| compound | system | method | result |
|---|---|---|---|
| oxidative addition of H₂S to Rh(C₂H₄)(acac) in the gas phase, giving RhH(C₂H₄)(acac)(SH) | acac: acetylacetonate | ωB97X-D3(BJ) | S···H distance for the cleaved bond in the product 2.68 angstrom; Mayer bond order between the formerly bonded S and H atoms in the product 0.04; product Rh-S bond length (bond formed by the reaction) 2.26 angstrom; Mayer bond order of the new Rh-S bond in the product 1.06; product Rh-H bond length (bond formed by the reaction) 1.49 angstrom; Mayer bond order of the new Rh-H bond in the product 0.92 |
| oxidative addition (OA) saddle point of the gas-phase reaction Rh(CH₂CHCH₂)(CO)₂ + H₂S → RhH(CH₂CHCH₂)(SH)(CO)₂ | singlet reaction channel | ωB97X-D3(BJ) | interatomic distance R(S-H) of the cleaving bond 1.72 angstrom; Mayer bond order for the S-H bond being cleaved 0.40; distance between the Rh and S atoms of the bond being made 2.43 angstrom; Rh–S Mayer bond order (forming bond) 0.67; distance between the Rh and H atoms of the bond being made 1.62 angstrom; Rh–H Mayer bond order (forming bond) 0.54 |
| transition state of the gas-phase oxidative addition Rh(EtCp) + H2S → RhH(EtCp)(SH) | triplet channel, reaction step 2 of 2 | ωB97X-D3(BJ) | S-H internuclear distance for the bond broken in going from reactants to products 1.70 angstrom; Mayer bond order of the reaction's scissile S–H bond 0.44; Rh-S bond distance (bond that forms during the reaction) 2.29 angstrom; Mayer bond index of the Rh-S bond that the reaction creates 0.80; Rh-H bond distance (bond that forms during the reaction) 1.62 angstrom; Mayer bond index of the Rh-H bond that the reaction creates 0.53 |